Simulation summary

Ta2CSi (space group R-3m) by SCAN => density of states within about 0.2 eV of the Fermi level 0.626 states/eV per atom, mean Fermi velocity 5.398 10⁵ m/s
Ta2CN (space group P3m1) by optB86b-vdW => density of states within about 0.2 eV of the Fermi level 0.572 states/eV per atom, mean Fermi velocity 3.452 10⁵ m/s